TiPt2S2Se4 [Cm, monoclinic], freestanding sheet, layer number N = 1 by rev-vdW-DF2 => electron effective mass 0.83 electron masses